First-principles data

Formula; Space group; System; Theory; Remark; Result
cubic GaPdLi2; F-43m; (110) surface plane, 12.8 Å film; LDA; -; mean density of states in a window of roughly ±0.2 eV centred on E_F 0.433 states/eV per atom
RuB2; Pmmn; -; r²SCAN; -; mean density of states in a window of roughly ±0.2 eV centred on E_F 0.193 states/eV per atom
orthorhombic NbPSe; Immm; (001) surface plane, 12.4 Å film; PBEsol; -; mean density of states in a window of roughly ±0.2 eV centred on E_F 0.413 states/eV per atom
trigonal TaWTiC3; P3m1; (11-20) surface plane, 9.2 Å film; PBEsol; -; mean density of states in a window of roughly ±0.2 eV centred on E_F 0.388 states/eV per atom
CoFe; P-6m2; (11-20) surface, 6.2 Å film; PBEsol; doubtful; mean density of states in a window of roughly ±0.2 eV centred on E_F 2.539 states/eV per atom
trigonal MoTaN2; P-3m1; (10-10) surface plane, 7.4 Å film; PBE; -; mean density of states in a window of roughly ±0.2 eV centred on E_F 0.432 states/eV per atom
monoclinic NbTi3CN3; Cm; (010) surface plane, 4.5 Å film; WC; -; mean density of states in a window of roughly ±0.2 eV centred on E_F 0.469 states/eV per atom
orthorhombic Cu2SrO3; Pmmn; (100) surface plane, 4.0 Å film; PBEsol; -; mean density of states in a window of roughly ±0.2 eV centred on E_F 0.563 states/eV per atom
WGeSi; -; (010) film, about 8 Å thick ({001} on the underlying tetragonal axes), with Pd for the outermost Ge; PBE; -; mean density of states in a window of roughly ±0.2 eV centred on E_F 0.567 states/eV per atom
tetragonal IrWO4; P-42_1m; (100) surface plane, 6.9 Å film; LDA; -; mean density of states in a window of roughly ±0.2 eV centred on E_F 0.374 states/eV per atom
CrB-type CaSi; -; (001) surface plane, 5.8 Å film; r²SCAN; -; mean density of states in a window of roughly ±0.2 eV centred on E_F 1.075 states/eV per atom
orthorhombic Sn4Pd; Ccce; (001) surface plane, 9.8 Å film; r²SCAN; doubtful; mean density of states in a window of roughly ±0.2 eV centred on E_F 0.535 states/eV per atom
Pt2Ni3Cu; -; (001) film, about 12 Å thick ({101} on the underlying tetragonal axes), with Co for the outermost Ni; LDA; -; "mean density of states in a window of roughly ±0.2 eV centred on E_F 1.333 states/eV per atom; spin polarization near E_F -49.56 %; maximum local spin moment 1.789 μ_B"
monoclinic VTiSi4; P2/c; (010) surface plane, 16.9 Å film; PBEsol; -; mean density of states in a window of roughly ±0.2 eV centred on E_F 0.644 states/eV per atom
Mo3Al; Immm; (010) surface, 8.8 Å film; PW91; -; mean density of states in a window of roughly ±0.2 eV centred on E_F 0.887 states/eV per atom
monoclinic PtVSe2Te2; Cm; -; vdW-DF-cx; -; "mean density of states in a window of roughly ±0.2 eV centred on E_F 0.499 states/eV per atom; spin polarization near E_F 40.26 %; maximum local spin moment 1.118 μ_B"
trigonal Al2NbTi3C2; P3m1; (11-20) surface plane, 4.6 Å film; PBE; -; mean density of states in a window of roughly ±0.2 eV centred on E_F 0.786 states/eV per atom
rhombohedral RuNi; R-3m; (11-20) surface plane, 7.9 Å film; WC; -; mean density of states in a window of roughly ±0.2 eV centred on E_F 1.843 states/eV per atom
HfTa2Si6; C222; (001) surface, 13.3 Å film; PBEsol; -; mean density of states in a window of roughly ±0.2 eV centred on E_F 0.501 states/eV per atom
BiIn2Te3; -; slab model of the (10-10) surface, about 8 Å thick ({211} on the underlying cubic axes), with Y for the outermost In; PBEsol; -; mean density of states in a window of roughly ±0.2 eV centred on E_F 0.337 states/eV per atom
rutile-type IrO2; -; (100) surface plane, 9.1 Å film; PBE; -; mean density of states in a window of roughly ±0.2 eV centred on E_F 0.767 states/eV per atom
B20 MnSi; P213; (001) surface, 4.5 Å film; PBEsol; -; "mean density of states in a window of roughly ±0.2 eV centred on E_F 0.636 states/eV per atom; spin polarization near E_F -22.79 %; maximum local spin moment 2.618 μ_B"
tetragonal Cu2BaAs2; I4/mmm; (100) surface plane, 8.4 Å film; rev-vdW-DF2; doubtful; mean density of states in a window of roughly ±0.2 eV centred on E_F 0.448 states/eV per atom
PdPtSn8; C222; (100) surface, 6.4 Å film; r²SCAN; -; mean density of states in a window of roughly ±0.2 eV centred on E_F 0.300 states/eV per atom